| Formula | Space group | System | Method | Calculated smallest direct gap [eV] |
|---|---|---|---|---|
| trigonal SrZn$_{2}$F$_{6}$ | P$\bar{3}$1m, no. 162 | (11$\bar{2}$0) facet, film thickness 5.3 Å | DFT-HSE06 | 6.966 |
| rhombohedral Sc$_{6}$TeO$_{12}$ | R$\bar{3}$, no. 148 | (10$\bar{1}$1) facet, film thickness 11.8 Å | DFT-HSE06 | 4.765 |
| Al2PAs | Pca21 | (100) surface, 13.6 Å film | mTASK | 2.490 |
| monoclinic ordered ZrSe$_{1.5}$Te$_{0.5}$ | Cc, no. 9 | sheet, 1L nanosheet | HSE06+D3 | 0.799 |